Simulation summary

r2SCAN+rVV10 predicts that the band of the Si-O stretch of OH bonded to Si (mixed with the motion of the slab's own bonds; the higher in wavenumber of 2 such; one mode per cell) at the reacting site before the step O-Hf(C5H5)(NMe2)2* → O-HfH(C5H5)(NMe2)* + MeN=CH2 (earlier: HfCp(NMe2)3 binds at O-H and loses NMe2 as HNMe2) on alpha-cristobalite SiO$_{2}$ (101) surface carrying 4.9 × 10¹⁴ single silanols/cm² (1.6 nm² cell) (remark: not checked against measurements) has an infrared intensity per cell for polarization perpendicular to the surface of 76 km/mol.
rev-vdW-DF2 predicts that the band of the symmetric Si-H stretch of SiH3 bonded to Si (one mode per cell) at the reacting site after the step Si2H6(g) → SiH3* + SiH3* (at the two atoms of one dimer (bare Si and bare Ge)) on otherwise H-passivated Si(001)-(2×1) surface (2.4 nm² cell) (remark: not checked against measurements; the product may have lower forms) has an infrared intensity per cell for polarization perpendicular to the surface of 12 km/mol.